Computed values

| compound | symmetry | system | functional | remark | result |
|---|---|---|---|---|---|
| A15 Cr3Si | - | Cd atom occupying a Cr lattice site, 1 in 24 | r2SCAN+rVV10 | - | substitution energy 3.95 eV |
| tetragonal SrScHfPt2 | I-4m2, tetragonal | - | PBEsol | - | bulk modulus 100 GPa |
| monoclinic AgAuS2 | C2/m, monoclinic | (010)-oriented surface, 7.2 Å film | HISS | - | density of states within about 0.2 eV of the Fermi level 0.351 states/eV per atom |
| tetragonal MgAg2SiSe4 | I-42m, tetragonal | - | r²SCAN | - | formation energy -0.60 eV per atom |
| tetragonal Ag2GaBO4 | I-4, tetragonal | Ni atom occupying an Ag lattice site (site 2 of 2), 25% Ni | HSE06 | doubtful | calculated widest gap near the Fermi level 1.002 eV |
| orthorhombic Ru3Rh | Imm2, orthorhombic | - | HSEsol | - | density of states within about 0.2 eV of the Fermi level 0.698 states/eV per atom; mean Fermi velocity 6.387 10⁵ m/s |
| SrRu2O6 | P-31m | N substituting for O, 1 in 18 | r²SCAN | - | substitution energy 2.88 eV |
| tetragonal Sr2Zn4AlSn3 | P-4m2, tetragonal | Y atom occupying a Sr lattice site, 1 in 8 | r²SCAN | - | density of states within about 0.4 eV of the Fermi level 0.212 states/eV per atom |
| Ba2As | I4/mmm | Sn substituting for As, 1 in 10 | OFR2 | doubtful: it includes the strain energy of another functional's geometry | substitution energy 1.11 eV |
| monoclinic Sc3Cu3Se4S2 | Cm, monoclinic | - | HSE06 | - | volume 20.3 Å³ per atom |
| hexagonal TaRh3 | P63/mmc, hexagonal | - | TM | - | density of states within about 0.2 eV of the Fermi level 0.662 states/eV per atom |
| monoclinic YSc4AlN6 | C2/m, monoclinic | - | LDA | doubtful: it includes the strain energy of another functional's geometry | formation energy -2.10 eV per atom |